Computed values

Fe3Ni2 (I4/mmm); SOGGA; density of states within about 0.4 eV of the Fermi energy: 0.907 states/eV per atom; spin polarization near EF: -7.14 %; largest local spin magnetic moment μ_spin: 2.516 μB [measured: Fe0.6Ni0.4 (alloy, Fm-3m): ordered moment = 2.44 μB (polycrystal, for Fe, 298 K, disordered, neutron scattering)]
MgZrZn (P4/nmm); SOGGA11; density of states within about 0.4 eV of the Fermi energy: 0.594 states/eV per atom
MoWN (Pmmn); LAK; density of states within about 0.4 eV of the Fermi energy: 0.326 states/eV per atom
Pd9In2Sn (P-3m1); DFT-LDA; density of states within about 0.4 eV of the Fermi energy: 0.714 states/eV per atom
ordered Ge0.6875Sn0.3125 (P3m1); HSE; density of states within about 0.4 eV of the Fermi energy: 0.094 states/eV per atom
Ti8NbVCo2 (I4/mmm), +1% biaxial strain in the (001) plane; GGA-PBEsol; density of states within about 0.4 eV of the Fermi energy: 1.565 states/eV per atom; mean in-plane stress σ∥ (positive = tensile): 1.801 GPa
MnPdNi2 (C2/m); r²SCAN; density of states within about 0.4 eV of the Fermi energy: 0.633 states/eV per atom; spin polarization near EF: -44.50 %; max. Γ phonon freq. (computed cell): 277.8 cm⁻¹; largest local spin magnetic moment μ_spin: 3.866 μB
CaYIr2Rh2 (Imm2); WC; density of states within about 0.4 eV of the Fermi energy: 0.796 states/eV per atom